Simulation summary

single Mo adatom on monolayer MoS2 under 1.5% of biaxial tension
functional: r2SCAN+rVV10
nearest-neighbor S distance at the saddle point of the minimum-barrier hop: 2.55 angstrom
Δz from the clean surface's topmost atom, at the saddle point of the hop with the lowest activation energy: 1.98 angstrom
Bader charge at the transition state for the most favourable hop: 0.56 e
abs(ms) of the adatom from Hirshfeld partitioning, saddle point of the lowest-barrier hop: 4.76 Bohr magnetons